At the r²SCAN+rVV10 level, HfZr3Bi4 (Pmmn) shows a Hf 5d orbital occupancy per atom of 3.0, a band center ε_5d − E_F of occupied Hf states of -1.95 eV, a Zr 4d orbital occupancy per atom of 3.1, a band center ε_4d − E_F of occupied Zr states of -1.83 eV, a Bi 6s orbital occupancy per atom of 1.7 and a band center ε_6s − E_F of occupied Bi states of -11.14 eV.
At the r2SCAN level, CeRuIn2 (Cmcm) shows a Ce 5d orbital occupancy per atom of 2.4, a band center ε_5d − E_F of occupied Ce states of -3.05 eV, a Ce 4f orbital occupancy per atom of 1.2, a band center ε_4f − E_F of occupied Ce states of -1.65 eV, a Ru 4d orbital occupancy per atom of 7.3 and a band center ε_4d − E_F of occupied Ru states of -2.77 eV.
According to r2SCAN, TlEuMo2O8 (P4/nnc) has a Eu 4f orbital occupancy per atom of 6.2, a centroid of the occupied Eu 4f PDOS (E_VBM = 0) of -0.87 eV, a Mo 4d orbital occupancy per atom of 3.4, a centroid of the occupied Mo 4d PDOS (E_VBM = 0) of -3.93 eV, an O 2p orbital occupancy per atom of 4.7 and a centroid of the occupied O 2p PDOS (E_VBM = 0) of -2.21 eV.
According to r2SCAN, La2Rh4ZnSi3 (P-4m2) has a Zn 3d orbital occupancy per atom of 9.9, a band center ε_3d − E_F of occupied Zn states of -7.45 eV, a Si 3p orbital occupancy per atom of 2.8 and a band center ε_3p − E_F of occupied Si states of -3.54 eV.
According to r2SCAN, K4Ge2O[B4O8(OH)]2 (C2/c) has a K 3p orbital occupancy per atom of 6.0, a centroid of the occupied K 3p PDOS (E_VBM = 0) of -11.40 eV, a Ge 4s orbital occupancy per atom of 0.6, a centroid of the occupied Ge 4s PDOS (E_VBM = 0) of -8.24 eV, a Ge 4p orbital occupancy per atom of 1.0 and a centroid of the occupied Ge 4p PDOS (E_VBM = 0) of -4.90 eV.
At the r2SCAN level, Na3Ac2(BO3)3 (Amm2) shows an Ac 6d orbital occupancy per atom of 1.1, a centroid of the occupied Ac 6d PDOS (E_VBM = 0) of -2.73 eV, an Ac 5f orbital occupancy per atom of 0.4, a centroid of the occupied Ac 5f PDOS (E_VBM = 0) of -2.27 eV, a B 2p orbital occupancy per atom of 1.1 and a centroid of the occupied B 2p PDOS (E_VBM = 0) of -3.85 eV.
At the r2SCAN level, LaCu4GeP2 (P4/nmm) shows a La 5d orbital occupancy per atom of 2.4, a band center ε_5d − E_F of occupied La states of -3.69 eV, a La 4f orbital occupancy per atom of 0.2, a band center ε_4f − E_F of occupied La states of -2.29 eV, a Cu 3d orbital occupancy per atom of 9.7 and a band center ε_3d − E_F of occupied Cu states of -3.52 eV.
According to r2SCAN, Rb2GeW3O12 (C2) has a W 5d orbital occupancy per atom of 3.1, a centroid of the occupied W 5d PDOS (E_VBM = 0) of -4.21 eV, an O 2p orbital occupancy per atom of 4.9 and a centroid of the occupied O 2p PDOS (E_VBM = 0) of -2.41 eV.